Computed values

crystal, symmetry, system, functional, remark, defect formation energy [eV]
ordered Sn₀.₃₇₅Ge₀.₆₂₅, Cm, "neutral Ge vacancy (site 4 of 5), supercell of 32 atoms, under germanium-rich conditions", r2SCAN meta-GGA, -, 1.70
γ-Ni₃₁Si₁₂, -, "neutral Si vacancy (site 5 of 5), supercell of 43 atoms, under silicon-rich conditions", LAK, doubtful: it includes the strain energy of another functional's geometry, 2.09
Hg₅ZnS₆, P3m1, "neutral S vacancy (site 6 of 6), relative to the pure elements, supercell of 36 atoms", AM05, doubtful: it includes the strain energy of another functional's geometry, 1.91
HgZn₅S₃Te₃, P3m1, "neutral antisite Zn on the Te sublattice (site 2 of 3), relative to the pure elements, supercell of 36 atoms", GGA-PBEsol, -, 3.17
Ti₆Ni₇, R3̄m, "neutral Ni vacancy (6-fold site), supercell of 52 atoms, under titanium-rich conditions", HSE06 hybrid DFT, doubtful: it includes the strain energy of another functional's geometry, 1.71
Al₆AsSb₅, Cm, "neutral antisite Sb on the Al sublattice (site 3 of 6), relative to the pure elements, supercell of 48 atoms", r²SCAN+D4, -, 2.10
Cr4GeSe8, F-43m, "neutral Se vacancy (3-fold site), 26-atom cell, from the pure elements", r²SCAN+rVV10, doubtful: it includes the strain energy of another functional's geometry, 2.18
RhPtGe, F4̄3m, "neutral antisite Rh on the Ge sublattice, relative to the pure elements, supercell of 24 atoms", r²SCAN-L, doubtful: it includes the strain energy of another functional's geometry, 3.39
HfNb₂WN₄, P6̄m2, "neutral N self-interstitial, relative to the pure elements, supercell of 32 atoms", HSE06 hybrid DFT, doubtful: it includes the strain energy of another functional's geometry, 2.58
Y₂AgSn, P4/mmm, "neutral Sn vacancy, relative to the pure elements, supercell of 32 atoms", rMS-RPBEl, doubtful: it includes the strain energy of another functional's geometry, 2.25
Ca₄Bi₆O₁₃, Amm2, "neutral O vacancy (site 1 of 5), relative to the pure elements, supercell of 46 atoms", GGA-PBEsol, -, 2.03
Pb₂Se₅, P1, "neutral Pb self-interstitial, supercell of 35 atoms, under lead-rich conditions", r²SCAN+rVV10+SOC, doubtful: it includes the strain energy of another functional's geometry, -0.36
MgZn7O8, C2, "neutral Zn vacancy (site 4 of 4), 32-atom cell, from the pure elements", rev-vdW-DF2, doubtful: it includes the strain energy of another functional's geometry, 5.76
La₃Pt₇Ag₂, C2/m, "neutral La vacancy (20-fold site), relative to the pure elements, supercell of 36 atoms", r2SCAN meta-GGA, -, 2.62
ordered In₀.₇₅Ga₀.₂₅Te₀.₂₅Se₀.₇₅, Pmn2₁, "neutral antisite Se on the Ga sublattice, relative to the pure elements, supercell of 32 atoms", DFT-LDA, doubtful: it includes the strain energy of another functional's geometry, 1.87
YCd2BiO6, R3, "neutral O interstitial, 30-atom cell, from the pure elements", HSE06 hybrid DFT, doubtful: it includes the strain energy of another functional's geometry, 1.50
Sc3Si5, P1, "neutral Sc vacancy (10-fold site), 32-atom cell, Si-rich", MACE-MPA-0 (machine-learned potential), -, 1.56
Mg₂YPd₅, I4/mmm, "neutral N in an interstitial position, relative to the pure elements, supercell of 32 atoms", r²SCAN+D3(BJ), doubtful: it includes the strain energy of another functional's geometry, 0.74
Nb₁₄WRh, Cmmm, "neutral Nb vacancy (site 2 of 6), relative to the pure elements, supercell of 32 atoms", MACE-MPA-0 (machine-learned potential), -, 2.83
ZrNi₄P₂, P4₂/mnm, "neutral Zr vacancy, relative to the pure elements, supercell of 28 atoms", r2SCAN meta-GGA, -, 3.59
WVS₂Se₂, Pm, "neutral S self-interstitial, relative to the pure elements, supercell of 24 atoms", PET-OMat-S (machine-learned potential), doubtful: it includes the strain energy of another functional's geometry, 1.94
Ge4Si, Cm, "neutral Ge vacancy (site 2 of 8), 50-atom cell, Ge-rich", HSE06 hybrid DFT, doubtful: it includes the strain energy of another functional's geometry, 3.47
Ni3Ag3Sn2, Pmm2, "neutral Sn vacancy (site 2 of 2), 32-atom cell, from the pure elements", r²SCAN+rVV10, -, 1.81
ScGe, Pnma, "neutral Ge self-interstitial, supercell of 32 atoms, under scandium-rich conditions", r2SCAN meta-GGA, -, 5.17
NbWS₃Te, Pm, "neutral S vacancy (site 2 of 3), relative to the pure elements, supercell of 36 atoms", PET-OMAD-S (machine-learned potential), doubtful: it includes the strain energy of another functional's geometry, 3.34
Si₇Ge₄Sn₃, Cm, "neutral antisite Sn on the Si sublattice (site 5 of 7), relative to the pure elements, supercell of 42 atoms", PET-OMAD-S (machine-learned potential), -, 0.22
HfTiMoSi₆, P2, "neutral antisite Mo on the Hf sublattice, relative to the pure elements, supercell of 36 atoms", vdW-DF2, doubtful: it includes the strain energy of another functional's geometry, -0.31
MoPt₇, I4/mmm, "neutral Mo vacancy, supercell of 40 atoms, under platinum-rich conditions", HSE06 hybrid DFT, doubtful: it includes the strain energy of another functional's geometry, -0.27
Ge4Bi3InTe10, Pm, "neutral Ge vacancy (site 2 of 4), 36-atom cell, from the pure elements", MACE-MPA-0 (machine-learned potential), doubtful: it includes the strain energy of another functional's geometry, 0.86
NiSiO₃, C2/c, "neutral Ni vacancy (4-fold site), relative to the pure elements, supercell of 40 atoms", r²SCAN+rVV10, doubtful: it includes the strain energy of another functional's geometry, 3.87
LaCoSb2, P4/nmm, "neutral La-on-Co antisite, 32-atom cell, from the pure elements", GGA-PBEsol, -, 1.87
Al8N7P, Cm, "neutral N vacancy (site 1 of 7), 32-atom cell, from the pure elements", r²SCAN+D4, doubtful: it includes the strain energy of another functional's geometry, 5.84